Calculated properties

We ran r2SCAN on Li6Na2O6Pt (R-3) and found that its calculated least direct gap is 2.46 eV and its calculated band gap with spin-orbit coupling is 2.42 eV. When Bi2MgIrO6 (P21/c) is calculated with r2SCAN, the elastic constant (C44) is 76.8 GPa, the elastic constant (C55) is 65.3 GPa, the elastic constant (C66) is 56.5 GPa, the elastic constant (C15) is -1.6 GPa, the elastic constant (C25) is -6.6 GPa and the elastic constant (C35) is -3.2 GPa. When C16H12B2Mn2O6 (P21/c) is calculated with r2SCAN+rVV10, the nearest neighbours (H–C) is 1.08 Å, the nearest neighbours (C–O) is 1.15 Å, the nearest neighbours (H–B) is 1.19 Å, the nearest neighbours (C–C) is 1.41 Å and the nearest neighbours (Mn–C) is 1.77 Å. When magnesium tungsten oxide (MgWO4) (Pbcn) is calculated with r2SCAN, the elastic constant (C44) is 75.4 GPa, the elastic constant (C55) is 87.0 GPa and the elastic constant (C66) is 52.4 GPa. When Co2F3O (Cmcm) is calculated with r2SCAN+U, the electron mass (along c) is 7.4 m_e, the electron mass (along b) is 9.9 m_e and the electron mass (along a) is 20 m_e. We ran HSE06 on Ba3SrF8 (I4/mmm) and found that its calculated band gap is 8.67 eV. When Al2Ba3HfO8 (P-3m1) is calculated with r2SCAN, the quadrupole coupling size (Hf) is 363 MHz and the highest NQR line (Hf) is 77.9 MHz. We ran r2SCAN shifted to the HSE06 gap with spin–orbit coupling on ordered Na0.8Li0.2At (R-3m) and found that its calculated onset above band gap is 0.04 eV, its onset of direct absorption at 10 per μm is 4.02 eV, its direct absorption at 589 nm is 0.00 per μm and its efficiency of an ideal solar cell 0.5 μm thick by direct absorption is 10.9 %. We ran r2SCAN on La6NZn2 (P21/c) and found that its field gradient Vzz (Zn) is 3.94 ×10²¹ V/m², its field gradient's asymmetry (Zn) is 0.42, its quadrupole coupling size (Zn) is 11.6 MHz, its highest NQR line (Zn) is 3.37 MHz, its field gradient Vzz (N) is 0.55 ×10²¹ V/m² and its field gradient's asymmetry (N) is 0.43. When Mo2Si5Ti4 (Ibam) is calculated with r2SCAN, the interband ε2 (0.5 eV) is 48, the interband ε2 (0.75 eV) is 44, the interband ε2 (1 eV) is 37, the interband ε2 (1.25 eV) is 27, the interband ε2 (1.5 eV) is 22 and the interband ε2 (2 eV) is 20. We ran r2SCAN on Ag2AuSn2 (P-1) and found that its states at the Fermi level is 0.31 per eV per atom. We ran r2SCAN on Ba2Pd(OH)6 (P21/c) and found that its electrons per atom (filled shells, H 1s) is 0.3 and its band centre from the valence band top (filled shells, H 1s) is -6.09 eV. We ran r2SCAN+rVV10 on RbAtCl4 (I4/mcm) and found that its mean Bader basin volume (Rb) is 26.6 Å³, its mean Bader basin volume (At) is 30.0 Å³ and its mean Bader basin volume (Cl) is 34.2 Å³. We ran r2SCAN on ZrTa14W (Cmmm) and found that its colour CIELAB (L*) is 70, its colour CIELAB (a*) is 11, its colour CIELAB (b*) is -2 and its colour CIELAB (C*) is 11. We ran r2SCAN on Ca3Rh8Sc (R3m) and found that its reflectance (450 nm) is 64 %, its reflectance (550 nm) is 67 %, its reflectance (633 nm) is 73 % and its reflectance (650 nm) is 74 %. When Nb2RuAu (I4/mmm) is calculated with r2SCAN, the states at the Fermi level is 0.76 per eV per atom.